Compound; Symmetry; Functional; Remark; Bulk modulus [GPa]
BiFeO2S; P4mm; MACE-MPA-0 (machine-learned potential); not the ground state; 114
Th₂AsO₂I; No. 99; MACE-MPA-0 (machine-learned potential); -; 100